At the r²SCAN ΔSCF on r²SCAN+rVV10 geometries level, a C atom (in C2H6Ga; bonded to 3 H and Ga; one of 2 alike) of reacted GaMe3 (split into C2H6ClGa (with Cl from the slab, with no bond to the surface) and CH3 (on Si)) on chlorine-terminated (101) surface of α-cristobalite SiO₂ with 4.9 Cl atoms/nm² (coverage 0.61 per nm²) (remark: not checked against measurements; other products may be lower) shows a core-level C 1s binding-energy shift (relative to C bonded to 3 H and Ga in gaseous GaMe3) of -0.04 eV, an initial-state part of the C 1s shift (relative to C bonded to 3 H and Ga in gaseous GaMe3) of 0.75 eV and a final-state (screening) part of the C 1s shift (relative to C bonded to 3 H and Ga in gaseous GaMe3) of -0.79 eV. According to PBEsol ΔSCF on r²SCAN+rVV10 geometries, a C atom (bonded to H and 3 F) of intact adsorbed CHF3 on hydroxylated monoclinic ZrO2(-111), with 4.5 bridging OH per nm² (coverage 0.75 per nm²) (remark: not checked against measurements; less sure, as electrons probably drifted into a level that the hole pulls down) has a core-level C 1s binding-energy shift (relative to C bonded to H and 3 F in gaseous CHF3) of -1.59 eV. According to r²SCAN ΔSCF on r²SCAN+rVV10 geometries, a C atom (in C8H24N4Ta; bonded to 3 H and N; one of 8 alike) of the adsorbed product of the step O-H* + Ta(NMe2)5 → O-Ta(NMe2)4* + HNMe2 on hydroxylated monoclinic HfO2(001), with 7.6 bridging OH per nm² (coverage 0.95 per nm²) (remark: not checked against measurements; the product may have lower forms) has a core-level C 1s binding-energy shift (relative to C bonded to 3 H and N in gaseous Ta(NMe2)5) of -0.19 eV, an initial-state part of the C 1s shift (relative to C bonded to 3 H and N in gaseous Ta(NMe2)5) of 0.69 eV and a final-state (screening) part of the C 1s shift (relative to C bonded to 3 H and N in gaseous Ta(NMe2)5) of -0.88 eV. At the r²SCAN ΔSCF on r²SCAN+rVV10 geometries level, a C atom (bonded to 3 H and C; C-C 1.53 Å) of intact adsorbed Ru(EtCp)2 on bare (0001)-oriented β-Si₃N₄ surface (coverage 0.67 per nm²) (remark: not checked against measurements; the surface is metastable, as it has a lower form; partly dissociated, with a bond stretched by over 18%) shows a core-level C 1s binding-energy shift (relative to C bonded to 3 H and C in gaseous Ru(EtCp)2) of 0.20 eV, an initial-state part of the C 1s shift (relative to C bonded to 3 H and C in gaseous Ru(EtCp)2) of 1.25 eV and a final-state (screening) part of the C 1s shift (relative to C bonded to 3 H and C in gaseous Ru(EtCp)2) of -1.05 eV. At the HSE06 ΔSCF on r²SCAN+rVV10 geometries level, a C atom (in C6H16NSi; bonded to H, 2 C and N; one of 2 alike) of reacted SiH3(NiPr2) (split into C6H16NSi (on Al and O) and H (on Al)) on bare, unpassivated (0001) surface of the α polymorph of Al₂O₃ (coverage 0.73 per nm²) (remark: not checked against measurements; other products may be lower) shows a core-level C 1s binding-energy shift (relative to C bonded to H, N and 2 C in gaseous SiH3(NiPr2)) of 0.00 eV. According to r²SCAN ΔSCF on r²SCAN+rVV10 geometries, a C atom (in C5H7O2; bonded to H and 2 C) of reacted acetylacetone (enol) (split into C5H7O2 (on Si) and H (on Si)) on bare Si(111), with adatoms and rest atoms (2×2) (coverage 0.65 per nm²) (remark: not checked against measurements; the real surface's full reconstruction is left out; other products may be lower; less sure, as electrons probably drifted into a level that the hole pulls down) has a core-level C 1s binding-energy shift (relative to C bonded to H and 2 C in gaseous Hacac) of -0.41 eV and a final-state (screening) part of the C 1s shift (relative to C bonded to H and 2 C in gaseous Hacac) of -2.27 eV.